Computed values

[DFT (PBEsol)] hexagonal N2 Sc1 Ta1 (P6_3/mmc, #194): enthalpy of formation = -1.9 eV per atom
[rMS-RPBEl] tetragonal As1 Au1 Pd5 (P4/mmm, #123): electronic DOS in a window of about ±0.4 eV centered on the Fermi energy = 0.563 states/eV per atom
[r2SCAN meta-GGA] orthorhombic Co1 Ti1 (Cmcm, #63): a = 2.943 Å, lattice parameter b = 17.71 Å, lattice parameter c = 4.001 Å, density = 6.805 g cm⁻³, average nearest-neighbor distance = 2.424 Å, closest atom–atom distance = 2.387 Å
[DFT-LDA] monoclinic Al3 V2 (C2/m, #12), neutral aluminum-on-vanadium antisite (Al_V), 30-site supercell, μ_V at the V-rich limit (remark: doubtful: it includes the strain energy of another functional's geometry): formation enthalpy = 0.9 eV
[HSE06 hybrid DFT] MnCu2Al Heusler alloy (Fm-3m), (110) surface, 6.2 Å film: electronic DOS in a window of about ±0.2 eV centered on the Fermi energy = 0.346 states/eV per atom, largest local spin magnetic moment μ_spin = 4.315 Bohr magnetons
[DFT-LDA] trigonal Se2 Te4 Zr3 (P-3m1, #164): electronic DOS in a window of about ±0.4 eV centered on the Fermi energy = 0.328 states/eV per atom
[HSE06 hybrid DFT] tetragonal Al1 Zn3 (I4/mmm, #139), neutral aluminum monovacancy (VAl), calculated in a cell of 32 atoms: electronic DOS in a window of about ±0.4 eV centered on the Fermi energy = 0.284 states/eV per atom
[MACE-MPA-0 (machine-learned potential)] tetragonal Ag2 Ga1 Ge1 Te4 (I-4, #82), zinc substitutional on gallium (ZnGa), 1 in every 4 substituted: ΔE_sub = -0.3 eV
[r2SCAN+D3(BJ)] monoclinic HfO2 (P2_1/c, #14), (1 1 0)-oriented surface, 3.6-Å-thick slab: specific surface energy = 1.5 J m-2
[DFT (PBEsol)] Ag (Im-3m): electronic DOS in a window of about ±0.4 eV centered on the Fermi energy = 0.303 states/eV per atom
[DFT (PBEsol)] tetragonal Ir2 La1 Mg4 (P4_2/mnm, #136): B0 = 79 GPa
[optB88-vdW] WMoS2Se2 (Pmn21), Sc substituting for W, 1 in 4 (remark: doubtful: the moment doesn't fit the electron count, so bands are partly filled on this k-mesh): total spin moment ms of the cell = 0.875 Bohr magnetons, largest local spin magnetic moment μ_spin = 0.174 Bohr magnetons
[DFT (PBEsol)] LiNiSO4F (P-1), neutral S-on-Ni antisite (site 1 of 2), 32-atom cell: total spin moment ms of the cell = 0.000 Bohr magnetons, largest local spin magnetic moment μ_spin = 1.605 Bohr magnetons
[optB88-vdW] orthorhombic In1 Lu1 Pd6 Sc3 Y1 (Imm2, #44) (remark: doubtful: it includes the strain energy of another functional's geometry): enthalpy of formation = -0.9 eV per atom
[r2SCAN meta-GGA] tetragonal Fe1 Ni1 Zn2 (P4/mmm, #123), (1 1 0)-oriented surface, 5.5-Å-thick slab: net magnetic moment μ = 0.6 μB/atom
[DFT-LDA] rhombohedral F6 Ni1 Rh1 (R-3, #148), (10-10)-oriented surface, 4.3-Å-thick slab: net magnetic moment μ = 0.4 μB/atom
[r2SCAN meta-GGA] orthorhombic Si6 Ti1 V2 (C222, #21): electronic DOS in a window of about ±0.4 eV centered on the Fermi energy = 0.349 states/eV per atom
[r2SCAN meta-GGA] trigonal Pt4 Se10 Ti1 (P-3m1, #164), neutral platinum monovacancy (VPt) (site 1 of 2), calculated in a cell of 45 atoms: electronic DOS in a window of about ±0.4 eV centered on the Fermi energy = 0.339 states/eV per atom
[r2SCAN meta-GGA] tetragonal Ag1 In2 Mn1 Se4 (I-42m, #121), phosphorus substitutional on selenium (PSe), 1 in every 16 substituted: electronic DOS in a window of about ±0.4 eV centered on the Fermi energy = 0.256 states/eV per atom, spin polarization around the Fermi energy = -31.42 %, total spin moment ms of the cell = 18.82 Bohr magnetons, largest local spin magnetic moment μ_spin = 4.391 Bohr magnetons
[HSE06 hybrid DFT] orthorhombic In1 La3 O6 (Cmc2_1, #36), sulfur substitutional on oxygen (SO) (site 4 of 4), 1 in every 24 substituted: ΔE_sub = 2.4 eV
[r2SCAN+D3(BJ)] CaSb2O4 (C2/m), neutral H interstitial, 28-atom cell (remark: doubtful): total spin moment ms of the cell = 1 Bohr magnetons
[r2SCAN meta-GGA] AmP (Fm-3m), neutral P vacancy, 32-atom cell: electronic DOS in a window of about ±0.4 eV centered on the Fermi energy = 2.034 states/eV per atom, spin polarization around the Fermi energy = 98.16 %, total spin moment ms of the cell = 99 Bohr magnetons, largest local spin magnetic moment μ_spin = 6.038 Bohr magnetons
[HSE03] tetragonal Ca1 Ir2 Zr1 (P4/mmm, #123), (1 1 0)-oriented surface, 4.5-Å-thick slab: workfunction = 3.5 eV
[DFT (PBEsol)] hexagonal Ge1 Hf6 Sn2 (P-62m, #189): electronic DOS in a window of about ±0.2 eV centered on the Fermi energy = 0.349 states/eV per atom, shear modulus (VRH average) = 68.39 GPa, Hill-averaged Young's modulus = 174.6 GPa, elastic constant C11 = 227.3 GPa, elastic constant C12 = 85.66 GPa, elastic constant C13 = 95.84 GPa